Simulation summary

With r²SCAN+rVV10, we obtain for BeSi2O5 (Ccc2, orthorhombic) a magnetization M of 0.0 Bohr magnetons per atom.
Calculations on Ba2ScCrN4 (P-1) with r2SCAN yield a calculated E_g of 0.6 eV.
Calculations on Ca3ZrO5 (C2/m) with r2SCAN yield a ΔH_f of -3.4 eV/atom.
Calculations on RbMnTe2 (I-4m2) with r2SCAN yield an atomic volume of 36 Å^3/atom.
Calculations on NbPt3 (Pm-3m, cubic) with r2SCAN yield a bulk modulus K of 266 GPa.
Calculations on ZrAs2Se5 (C2/m, monoclinic) with r²SCAN+rVV10 yield a calculated density of 5.35 g/cm³, an energy relative to competing phases of 25 meV per atom and a crystal binding energy relative to isolated atoms of 3.86 eV/atom.
Calculations on YFeZnGe2 (P3m1, trigonal) with r2SCAN yield an atomic volume of 20 Å^3/atom.
With r2SCAN, we obtain for Ga5Ge2 (Cmce, orthorhombic) an atomic volume of 20 Å^3/atom.
With r2SCAN, we obtain for ZnO (I-43m, cubic) a magnetization M of 0.0 Bohr magnetons per atom. In the lab, ZnO (P63mc) shows a saturation moment per atom of 0.0045 μB (298 K, defect-induced, 480 nm sputtered oxygen-tuned film; thicker films diamagnetic, SQUID magnetometry).
With r2SCAN, we obtain for Cu2Be (Fm-3m) a bulk modulus K of 157 GPa.
With r2SCAN, we obtain for PdTl (P213, cubic) a magnetization M of 0.0 Bohr magnetons per atom.
Calculations on Fe3Ni (P63/mmc, hexagonal) with r2SCAN yield a ΔH_f of 0.1 eV/atom.
With r²SCAN+U+rVV10, we obtain for BiCoMn2O6 (Pca21) a magnetization M of 0.4 Bohr magnetons per atom.
Calculations on TiPt3Sb5 (P21/c) with r²SCAN+rVV10 yield a ΔH_f of -0.6 eV/atom.
With r2SCAN, we obtain for ordered Sn0.75Ge0.25 (P-4m2, tetragonal) a ΔH_f of 0.0 eV/atom.
With r2SCAN, we obtain for Ga2RuO5 (P2/m, monoclinic) a magnetization M of 0.0 Bohr magnetons per atom.
Calculations on Ca2Fe2TaN5 (C2/m, monoclinic) with r2SCAN yield an energy by which FM order is favored over the best competing order of -331 meV per magnetic atom.
Calculations on the (10-10) Ta2MnCo3 surface (P63/mmc, hexagonal) with r²SCAN+rVV10 yield a surface energy of 3.4 J/m^2.
Calculations on LiNiPO4 (Pnma) with HSE06 yield a ΔH_f of -2.2 eV/atom.
Calculations on PbGeAs2 (I-42d, tetragonal) with r²SCAN+rVV10 yield an atomic volume of 26 Å^3/atom.
Calculations on Sm2Cr2Co15 (R-3m) with r2SCAN yield a bulk modulus K of 145 GPa.
Calculations on Mg3WP4 (P-1, triclinic) with r²SCAN+rVV10 yield a ΔH_f of -0.5 eV/atom.
With r2SCAN, we obtain for LaMg2GaO5 (Pmc21, orthorhombic) a magnetization M of 0.0 Bohr magnetons per atom.
Calculations on VO2 (I4/m, tetragonal) with r²SCAN+U yield a largest atom-resolved magnetic moment of 0.74 μB, a saturation magnetic polarisation J_s of 0.00 T and an energy by which FM order is favored over the best competing order of -15.6 meV per magnetic atom.
With r²SCAN+U, we obtain for CuGeO3 (Pnma, orthorhombic) a largest atom-resolved magnetic moment of 0.70 μB, a saturation magnetic polarisation J_s of 0.00 T and an energy by which FM order is favored over the best competing order of -32 meV per magnetic atom.
With r²SCAN+rVV10, we obtain for TaFe2As3 (Amm2, orthorhombic) a magnetization M of 0.0 Bohr magnetons per atom.
With r2SCAN, we obtain for the (10-10) FeIr3 surface (P63/mmc, hexagonal) a surface energy of 2.5 J/m^2.
With r2SCAN, we obtain for Mg3FeInN4 (Cc, monoclinic) a calculated density of 4.26 g/cm³, an energy relative to competing phases of 41 meV per atom and a crystal binding energy relative to isolated atoms of 4.02 eV/atom.
Calculations on YNbO3 (P21) with r2SCAN yield a magnetization M of 0.0 Bohr magnetons per atom.
Calculations on ZnScInSe4 (C2/c, monoclinic) with r²SCAN+rVV10 yield an energy relative to competing phases of 13 meV per atom.
With r²SCAN+rVV10, we obtain for Pt2TiSiS6 (C2/m, monoclinic) a magnetization M of 0.0 Bohr magnetons per atom.
With r²SCAN+rVV10, we obtain for Au2GeSiP2 (P1) an atomic volume of 19 Å^3/atom.